DFT results

compound  system  functional  remark  result
Pca2₁ ZrO₂  (101) film under -3% biaxial strain, lowest of the unconstrained polarization-reversal paths found, 32 f.u. reversed  r2SCAN meta-GGA  not checked against measurements  polarization switching barrier 18.5 meV per formula unit
AlN (wurtzite), Y content 33.3% of cation sites  film orientation (0001), biaxial strain -2%, one Al₃₂Y₁₆N₄₈ SQS, switching path: uniform, via layered hexagonal  HSE06 on r2SCAN+rVV10 geometries  not checked against measurements  polarization switching barrier 430.0 meV per formula unit
polar orthorhombic Hf₀.₅Zr₀.₅O₂ (space group 29) with cation-site Sr at 6.25% and compensating O vacancies on 3.12% of the O sublattice  film orientation (001), biaxial strain +2%, one Hf₁₅Zr₁₅Sr₂O₆₂ SQS, switching path: uniform, via Pbcm, oxygen through the cation planes  r2SCAN+rVV10  not checked against measurements  polarization switching barrier 135.5 meV per formula unit; total energy change on polarization reversal with the dopant configuration frozen 1.0 meV per formula unit; c-axis spontaneous polarization, half the polarization change on switching 65.2 μC/cm²
polar orthorhombic HfO₂ (space group 29) with cation-site Nd at 6.25% and compensating O vacancies on 1.56% of the O sublattice  (111) epitaxial film, biaxial strain of -2%, alloy modelled by one Hf₃₀Nd₂O₆₃ SQS, spatially uniform switching where the spacer layers turn polar and the polar layers turn into spacers  GGA-PBEsol  not checked against measurements  polarization switching barrier 59.0 meV per formula unit; total energy change on polarization reversal with the dopant configuration frozen 25.1 meV per formula unit; c-axis spontaneous polarization, half the polarization change on switching 51.8 μC/cm²
wurtzite-type Al₀.₇₅Sc₀.₂₅N containing O at 6.25% of anion sites and charge-balancing cation vacancies at 2.08% of cation sites  film orientation (0001), biaxial strain +3%, one Al₃₅Sc₁₂N₄₅O₃ SQS, switching path: uniform, via layered hexagonal  r2SCAN+rVV10  not checked against measurements  polarization switching barrier 108.7 meV per formula unit; total energy change on polarization reversal with the dopant configuration frozen 8.5 meV per formula unit
N-doped Pca2₁ Hf₀.₅Zr₀.₅O₂ with N substituting on 3.12% of the anion sublattice and compensating O vacancies on 1.56% of O sites  (001) epitaxial film, biaxial strain of 0%, alloy modelled by one Hf₁₆Zr₁₆O₆₁N₂ SQS, spatially uniform switching where the spacer layers turn polar and the polar layers turn into spacers  DFT-LDA  not checked against measurements  polarization switching barrier 64.4 meV per formula unit; total energy change on polarization reversal with the dopant configuration frozen 36.6 meV per formula unit; c-axis spontaneous polarization, half the polarization change on switching 54.1 μC/cm²
polar orthorhombic ZrO₂ (space group 29) with cation-site Ga at 6.25% and compensating O vacancies on 1.56% of the O sublattice  film orientation (001), biaxial strain -2%, one Zr₃₀Ga₂O₆₃ SQS, switching path: uniform, via tetragonal  r2SCAN+rVV10  not checked against measurements  polarization switching barrier 47.0 meV per formula unit; total energy change on polarization reversal with the dopant configuration frozen 40.3 meV per formula unit; c-axis spontaneous polarization, half the polarization change on switching 51.2 μC/cm²
polar orthorhombic (Pca21) ZrO2 with La on 6.25% of the cation sites and compensating vacancies on 1.56% of the O sites  (111) film at -2% biaxial strain, one quasi-random Zr30La2O63 cell, uniform polarization reversal with oxygen crossing the cation planes, through Pbcm  r2SCAN meta-GGA  not checked against measurements  polarization switching barrier 125.5 meV per formula unit; total energy change on polarization reversal with the dopant configuration frozen 12.6 meV per formula unit; c-axis spontaneous polarization, half the polarization change on switching 65.6 μC/cm²
Pca2_1 HfO₂:(La,Y) with 3.12% La and 3.12% Y on the cation sublattice and 1.56% charge-compensating V_O on the O sublattice  σ = 0, Hf₃₀LaYO₆₃ SQS (one configuration), lowest path found for P reversal of 32 f.u., no constraint on the path  r2SCAN+rVV10  not checked against measurements  polarization switching barrier 47.8 meV per formula unit
GaN (wurtzite), Lu content 33.3% of cation sites  film orientation (0001), biaxial strain 0%, one Ga₃₂Lu₁₆N₄₈ SQS, switching path: uniform, via layered hexagonal  GGA-PBEsol  not checked against measurements  polarization switching barrier 323.5 meV per formula unit; total energy change on polarization reversal with the dopant configuration frozen 1.4 meV per formula unit; c-axis spontaneous polarization, half the polarization change on switching 111.7 μC/cm²
polar orthorhombic ZrO₂ (space group 29) with cation-site Lu at 6.25% and compensating O vacancies on 1.56% of the O sublattice  film orientation (111), biaxial strain -2%, one Zr₃₀Lu₂O₆₃ SQS, switching path: uniform, via tetragonal  GGA-PBEsol  not checked against measurements; probably an upper bound  polarization switching barrier 24.7 meV per formula unit
non-centrosymmetric orthorhombic Pca21 ZrO₂ with S on 6.25% of the anion positions  shift-across path via Pbcm (O crosses the cation planes), homogeneous reversal, Zr₃₂O₆₀S₄ cell, zero stress  HSE06 on r2SCAN+rVV10 geometries  not checked against measurements  polarization switching barrier 83.5 meV per formula unit
wurtzite ZnO with Na on 25% of the cation sites and In on 25% of the cation sites  stress-free, one quasi-random Zn24Na12In12O48 cell, lowest unconstrained path found for polarization reversal in 48 formula units  r2SCAN+rVV10  not checked against measurements  polarization switching barrier 2.2 meV per formula unit
Pca2_1 HfO₂:(Gd,Si) with 12.5% Gd and 6.25% Si on the cation sublattice and 3.12% charge-compensating V_O on the O sublattice  σ = 0, Hf₂₆Gd₄Si₂O₆₂ SQS (one configuration), lowest path found for P reversal of 32 f.u., no constraint on the path  r2SCAN meta-GGA  not checked against measurements; the polar phase is strongly distorted; the path passes a structure below both polar states  polarization switching barrier 22.0 meV per formula unit
Pca2₁ ZrO₂ with 6.25% Nb on cation sites and 3.12% N on anion sites  zero stress, one Zr₃₀Nb₂O₆₂N₂ SQS supercell, coherent switching path through the t-phase  r2SCAN meta-GGA  not checked against measurements  polarization switching barrier 35.0 meV per formula unit; total energy change on polarization reversal with the dopant configuration frozen -0.2 meV per formula unit; c-axis spontaneous polarization, half the polarization change on switching 50.7 μC/cm²
La/Ta co-substituted Pca2₁ ZrO₂ (La on 6.25% of cation sites, Ta on 6.25% of cation sites)  film orientation (001), biaxial strain 0%, one Zr₂₈La₂Ta₂O₆₄ SQS, switching path: uniform, via tetragonal  r2SCAN meta-GGA  not checked against measurements  polarization switching barrier 31.8 meV per formula unit; total energy change on polarization reversal with the dopant configuration frozen -6.8 meV per formula unit; c-axis spontaneous polarization, half the polarization change on switching 48.5 μC/cm²
Mg and Zr co-doped wurtzite GaN (16.7% and 16.7% of cation sites, respectively)  film orientation (0001), biaxial strain -2%, one Ga₃₂Mg₈Zr₈N₄₈ SQS, switching path: uniform, via layered hexagonal  HSE06 on r2SCAN+rVV10 geometries  not checked against measurements  polarization switching barrier 444.3 meV per formula unit
In-doped wurtzite ZnO with In on 8.33% of cation sites and charge-compensating vacancies on 4.17% of cation sites  zero pressure, single Zn₄₂In₄O₄₈ SQS realization, uniform (no nucleation or domain walls) switching through the layered hexagonal structure  HSE06 on r2SCAN+rVV10 geometries  not checked against measurements  polarization switching barrier 87.4 meV per formula unit
ZnS (wurtzite), Cd content 4.17% of cation sites  σ = 0, Zn₄₆Cd₂S₄₈ SQS (one configuration), lowest path found for P reversal of 48 f.u., no constraint on the path  r2SCAN+rVV10  not checked against measurements  polarization switching barrier 85.6 meV per formula unit
Zn and Si co-doped wurtzite GaN (16.7% and 16.7% of cation sites, respectively)  (0001) film under +2% biaxial strain, one quasirandom Ga₃₂Zn₈Si₈N₄₈ supercell, lowest of the unconstrained polarization-reversal paths found, 48 f.u. reversed  HSE06 on r2SCAN+rVV10 geometries  not checked against measurements  polarization switching barrier 92.4 meV per formula unit
polar orthorhombic HfO₂ (space group 29) with cation-site Gd at 6.25% and compensating O vacancies on 1.56% of the O sublattice  (001) epitaxial film, biaxial strain of +2%, alloy modelled by one Hf₃₀Gd₂O₆₃ SQS, spatially uniform switching where the spacer layers turn polar and the polar layers turn into spacers  r2SCAN+rVV10  not checked against measurements; the path passes a structure below both polar states; probably an upper bound  polarization switching barrier 20.0 meV per formula unit
AlN:As (wurtzite, 2.08% of anion sites substituted)  lowest unconstrained ferroelectric switching pathway identified for 48 f.u., Al₄₈N₄₇As supercell, zero external stress  r2SCAN+rVV10  not checked against measurements  polarization switching barrier 88.3 meV per formula unit
Zn and Hf co-doped wurtzite GaN (16.7% and 16.7% of cation sites, respectively)  film orientation (0001), biaxial strain +2%, one Ga₃₂Zn₈Hf₈N₄₈ SQS, switching path: uniform, via layered hexagonal  DFT-LDA  not checked against measurements  polarization switching barrier 280.3 meV per formula unit; total energy change on polarization reversal with the dopant configuration frozen -3.7 meV per formula unit; c-axis spontaneous polarization, half the polarization change on switching 115.4 μC/cm²